With LDA, we obtain for β-Si3N4 (+2% strain along the [0001] axis, no transverse cell relaxation) a theoretical band gap of 3.75 eV. Measurements on unstrained Si3N4 (amorphous) find a band gap of 5.0 eV (stoichiometric).
Calculations on yttrium rhodium carbide (YRhC2) (Amm2) (+2% uniaxial strain parallel to [010]) with LDA yield a theoretical band gap of 0.00 eV.
With r2SCAN, we obtain for SiO2 (P21/c) a static dielectric constant of 4.0. Measurements on SiO2 (amorphous, fused quartz) find a static permittivity of 3.9 (at 1 MHz).
With PBEsol, we obtain for HfSSe (Pnma) (remark: doubtful: two programs disagree under PBEsol) a volume of 20.5 Å³ per atom.
Calculations on L12 Pt3Pb with LDA yield a density of states within about 0.2 eV of the Fermi level of 0.304 states/eV per atom and a mean Fermi velocity of 2.902 10⁵ m/s.
Calculations on Na4Ta3NbO12 (Im-3m) with PBEsol yield a formation energy of -2.65 eV per atom.
Calculations on titanium rhodium silicide (TiRhSi) (P63/mmc) with OFR2 yield a density of states within about 0.2 eV of the Fermi level of 0.645 states/eV per atom.
With PBEsol, we obtain for IrPt2Pd intermetallic (P4/mmm) (using the CoPt2Pd cell parameters) (remark: without LO-TO splitting) a highest zone-center phonon frequency of 235 cm⁻¹.
With BEEF-vdW, we obtain for BaLa2Ru intermetallic (R3m) a density of states within about 0.2 eV of the Fermi level of 0.800 states/eV per atom and a mean Fermi velocity of 2.513 10⁵ m/s.
Calculations on TiV3Mo2C3 (P3m1) with optPBE-vdW yield a density of states within about 0.2 eV of the Fermi level of 0.630 states/eV per atom.
Calculations on PtB (Cmcm) with r2SCAN yield a theoretical band gap of 0.00 eV.
With OFR2, we obtain for TiZr2Mo intermetallic (Fm-3m) a density of states within about 0.2 eV of the Fermi level of 1.933 states/eV per atom and a mean Fermi velocity of 3.331 10⁵ m/s.